DFT results

Ti on Ga's site with added H near the interface of amorphous HfO2 on amorphous InGaZnO4, 2.9 Å into the amorphous InGaZnO4 from interface 1 | r2SCAN meta-GGA (remark: one site in one model; not checked against measurements) | binding energy of H relative to interstitial H at 5.8 Å into the amorphous InGaZnO4, positive for bound, EF at the a-InGaZnO4 VBM: -0.64 eV | binding energy (positive if bound) relative to interstitial H 5.8 Å into the amorphous InGaZnO4, Fermi level at mid-gap of amorphous InGaZnO4: -0.64 eV | binding energy relative to interstitial H 5.8 Å into amorphous InGaZnO4, bound positive, Fermi level at the amorphous InGaZnO4 conduction band edge: -0.64 eV